According to PET-OMat-S (machine-learned potential), a neutral Sn-on-Pb antisite in PbSnTe2 (Pmma) (32-atom cell, from the pure elements) has an energy of formation of 0.3 eV.
According to HSE, Cd_Ti in corundum-type Ti2O3 (substitution level 1/16) has a DOS within ~0.4 eV of EF of 0.019 states/eV per atom.
According to r2SCAN+rVV10, Ge6Se5S (Imm2) has a DOS within ~0.4 eV of EF of 0.085 states/eV per atom and an excess enthalpy over a mechanical mixture of Amm2 GeS and Amm2 GeSe of 3.764 meV/atom.
At the r²SCAN level, Ag4AlGa3S8 (C2) shows an E_f of -0.7 eV/atom.
According to r²SCAN, SrAg2SiSSe3 (P1) has a calculated widest band gap in the vicinity of the Fermi level of 0.722 eV and a calculated gap between the highest occupied and lowest unoccupied levels of 0.722 eV.
According to HISS, V6IrGa (Pm-3) has a DOS within ~0.4 eV of EF of 0.597 states/eV per atom.
According to PET-OMat-S (machine-learned potential), the (101) surface of VCo4Al5 (P4/mmm) (5.5 Å film) has an E_surf of 2.5 J m⁻².
According to SevenNet-l3i5 (machine-learned potential), Co substituting for Ni (12-fold site) in CeNi9Si2 (I41/amd) (1 in 18) has a ΔE_sub of 0.2 eV.